According to LDA, CoAuSi2 in Pmn21 (remark: doubtful: it includes the strain energy of another functional's geometry) has a formation energy per atom of -0.24 eV atom⁻¹.

According to PET-OMAD-S (machine-learned potential), a nanosheet of Ta₃Br₄Cl₄ has a formation energy per atom of -1.16 eV atom⁻¹.

At the PBEsol level, Mo₂As₂O in R3̄m, #166 shows a formation energy per atom of -0.18 eV atom⁻¹.

According to SCAN, MgAs2O6 in C2/m (remark: doubtful: it includes the strain energy of another functional's geometry) has a formation energy per atom of -1.65 eV atom⁻¹.